We ran B2GP-PLYP-D3(BJ)//ωB97X-D3(BJ) on the gas-phase dissociative electron attachment e⁻ + SnMe3(CH2tBu) → SnMe2(CH2tBu) + CH3⁻ (remark: not checked against measurements) and found that its thermochemical threshold at 0 K is 2.94 eV. We ran CCSD(T)//ωB97X-D3(BJ) on the gas-phase dissociative electron attachment e⁻ + GaMe2(nPr) → GaMe(nPr)⁻ + CH3 (remark: not checked against measurements) and found that its thermochemical threshold at 0 K is 2.16 eV.